the (210) TaIrSi surface (Pnma) was studied in learned potential, on a structure that it relaxed and DFT didn't, where its H adsorption energy from a machine-learned potential (geometry optimized with that potential, not DFT) equals -0.67 eV.
Within r²SCAN+rVV10, Sr5N3 (Cmcm) is found to have a calculated bandgap energy of 0.00 eV.
Within r²SCAN+rVV10, the (130) La5Se4S4 surface (I-4) is found to have a surface energy γ of 0.55 J/m2.
Cu2CdSiSe4 (P-42m) was studied in r²SCAN+rVV10, where its crystallographic density Dx equals 5.46 g/cm3, its signed distance to the hull of all other phases (positive above) equals 41 meV/atom and its cohesive energy equals 3.57 eV/atom.
CdGaPS (R3m) was studied in HSE06, where its calculated bandgap energy equals 2.20 eV.
HoTi31C31H (Cm) was studied in r2SCAN, where its formation energy from the elements equals -0.95 eV/atom.
the (210) NiCu2Be2 surface (P4/mbm) (no spin) was studied in r2SCAN, where its surface energy γ equals 1.94 J/m2.
Within r²SCAN+rVV10, ordered Hg0.8Cd0.2Te (P3m1) is found to have a bulk modulus B0 of 43 GPa.
Al16Sb19 (R3) was studied in derived from HSE06, and from the study of doping limits (r²SCAN+rVV10, against HSE06's band edges), where its Fermi energy range ΔEF between the two doping limits equals 0.73 eV.
Within PBE0, La2HfSi2O8F2 (P-1) is found to have a magnetic moment of 0.00 Bohr magnetons per atom.
AlGeTe (R-3m) was studied in an optimally tuned hybrid with spin-orbit coupling, where its calculated bandgap energy equals 1.25 eV.
LaCu3 (R-3m) was studied in r²SCAN+rVV10, where its magnetic moment equals 0.00 Bohr magnetons per atom.